First-principles data

## MnYGe, (001)-oriented slab, film thickness ~14 Å, plane indexed on the ordered lattice, Ga replacing the outermost Y atoms
DFT-r2SCAN results
calculated band gap Eg: 0.0 eV